First-principles data

Calculations on initially clean monoclinic ZrO2(-111) with 5.3 × 10¹⁴ O atoms per cm² replaced, each by 2 Br atoms (1.33 nm² surface cell) with HSE06//r2SCAN+rVV10 (remark: a rebuilt layer, which a real surface needn't reach) yield a vacuum level offset between the modified and unmodified surfaces (modified minus unmodified), referenced to the bulk-like region of the slab of 2.02 eV.

Calculations on an Al atom (bonded to 2 C, and to 2 Ni of the surface) of intact adsorbed AlHMe2 on bare NiAl(110) (coverage 1.08 per nm²) with r2SCAN on r2SCAN+rVV10 geometries (remark: partly dissociated, with a bond stretched by over 18%) yield an Al Bader charge (ground state) of 2.12 e, a Bader charge on Al in the core-hole state, including the charge of the hole of 1.41 e and a core-hole-induced increase in the adsorbate's Bader electron count (overestimates CT) of 1.36.